At the PBEsol level, Sn5Pb3S2Se2Te4 [P1] shows a mixing enthalpy with respect to C2/m Pb4SSeTe2 and C2/m Sn4SSeTe2 of 4.275 meV/atom. At the PBEsol level, Sn7PbS2Se2Te4 [P1] shows a mixing enthalpy with respect to C2/m Pb4SSeTe2 and C2/m Sn4SSeTe2 of 1.359 meV/atom.